{"compound": "Ra3Sr3SO5", "space_group": "Cm", "method": "HSE06", "remark": "doubtful: it includes the strain energy of another functional's geometry", "enthalpy of mixing ΔH_mix from the R-3m end members RaSrS2 and RaSrO2 [meV/atom]": 53.95}